Computed values

- alpha-Al2O3 (space group R-3c), Ga on Al's site next to a vacancy of O, charge -1, spin 1/2, about C1 symmetry, nucleus: O with 4 Al at 1.85 to 2.02 Å, 2.96 Å from the atom with the most spin: r2SCAN on HSE06 geometries ¹⁷O C$_Q$ 2.62 MHz, spin-up minus spin-down electron count in the atom's Voronoi cell 0.045 electrons
- monoclinic HfO$_2$, substitutional fluorine impurity at the oxygen site adjacent to a substitutional niobium impurity at the hafnium site, charge 0, spin 1, on the O site with 3 Hf at a mean 2.08 Å, about C1 symmetry, nucleus: O with 3 Hf at 2.12 to 2.22 Å and 1 Nb at 2.17 Å, 2.17 Å from the atom with the most spin: r2SCAN on HSE06 geometries ¹⁷O C$_Q$ -1.33 MHz, spin-up minus spin-down electron count in the atom's Voronoi cell 0.059 electrons